Computed values

Calculations on cyclo[CH(SiI$_{2}$)CHCHCHCH]* -> (Cp)* + SiI$_{2}$* on Si/Ti-terminated Ti$_{5}$Si$_{3}$(0001) with rev-vdW-DF2 (remark: the program warned about an electronic state) yield a length of the breaking Si-C bond in the transition state of 2.17 Å, a TS imaginary mode frequency with a frozen slab (absolute value) of 118 cm-1 and a ZPE correction to E$_{a}$,fwd of -0.12 eV. Calculations on the reaction Si(CH3)3(N(C(CH3)(NCH3))(CH3))* → Si(CH3)2(N(C(CH3)(NCH3))(CH3))* + CH3* on Ni(111) with rev-vdW-DF2 yield a length of the breaking Si-C bond in the transition state of 2.00 Å, a TS imaginary mode frequency with a frozen slab (absolute value) of 141 cm-1, a net charge on the adsorbate at the saddle point (Bader partitioning) of -0.20 e and a ZPE correction to E$_{a}$,fwd of -0.04 eV.